DFT results

Ca3MgO [Pm-3m]; BLYP; ΔEf: -1.29 eV per atom
BeZn3S2Se2 [Pm]; r2SCAN; ΔEf: -0.91 eV per atom
TaZnSi2 [P4/mmm]; HSE06 (remark: doubtful: it includes the strain energy of another functional's geometry); ΔEf: 0.14 eV per atom
VRuAgAu [Pmmm]; WC (remark: doubtful: it includes the strain energy of another functional's geometry); ΔEf: 0.20 eV per atom
CsGaH4 [F-43m]; PBEsol; ΔEf: -0.22 eV per atom
Ga3AsP2 [Cmc21]; PBEsol; ΔEf: -0.37 eV per atom
Ba3PtN [Pm-3m]; optB88-vdW; ΔEf: -0.52 eV per atom
MgY2B6 [P6/mmm]; PBEsol; ΔEf: -0.44 eV per atom
ordered Ge0.75Sn0.25Te [R-3m]; optB86b-vdW (remark: doubtful: it includes the strain energy of another functional's geometry); ΔEf: -0.17 eV per atom
Sn2AsS [R-3m]; r2SCAN; ΔEf: -0.19 eV per atom
HfNb2 [P-6m2]; vdW-DF3-opt1; ΔEf: 0.22 eV per atom
ordered BaS0.5Te0.5 [R3m]; HSE06; ΔEf: -1.87 eV per atom
YSc2Al6 [P6/mmm]; LDA; ΔEf: -0.49 eV per atom
Tl2PdHgCl6 [C2/m]; mBEEF (remark: doubtful: it includes the strain energy of another functional's geometry); ΔEf: -0.93 eV per atom
NbV2C2 [R-3m]; r2SCAN+SOC; ΔEf: -0.62 eV per atom
Ba2H3I [P-3m1]; LAK; ΔEf: -1.10 eV per atom
WPtNi2 [I-4m2]; LDA (remark: doubtful: it includes the strain energy of another functional's geometry); ΔEf: -0.22 eV per atom
TaMn4Rh [F-43m]; PET-OMat-S (machine-learned potential); ΔEf: -0.18 eV per atom
magnesium indium selenide (MgIn2Se4) [R-3m]; r2SCAN+D3(BJ); ΔEf: -0.93 eV per atom
HfAgCu [P4/nmm]; TM; ΔEf: -0.03 eV per atom
Cs2NaAuO [P4/mmm]; MACE-MPA-0 (machine-learned potential); ΔEf: -0.79 eV per atom
CsZnAs [C2/m]; PBEsol+D3; ΔEf: -0.44 eV per atom
Ag3InAl2Se6 [I-4]; LDA (remark: doubtful: it includes the strain energy of another functional's geometry); ΔEf: -0.48 eV per atom
Al5N3As2 [Cm]; PBEsol; ΔEf: -0.78 eV per atom
PbTiTeO6 [P312]; PBEsol; ΔEf: -1.82 eV per atom
MoAu3Zn2 [P4/mmm]; PET-OMat-S (machine-learned potential); ΔEf: -0.04 eV per atom
La3YAg4Te8 [P1]; r2SCAN; ΔEf: -1.15 eV per atom
CaTiPt2Ge [I-4m2]; optPBE-vdW; ΔEf: -0.86 eV per atom
ordered Ba0.5Ca0.5Ag2Sn2 [Cmmm]; PBEsol; ΔEf: -0.38 eV per atom
Cu2GaBS4 [I-4]; PBEsol; ΔEf: -0.52 eV per atom
Mg3In2O6 [R3m]; PBEsol+D3; ΔEf: -2.31 eV per atom
BaAg2Sn2 [I4/mmm]; r2SCAN-L; ΔEf: -0.41 eV per atom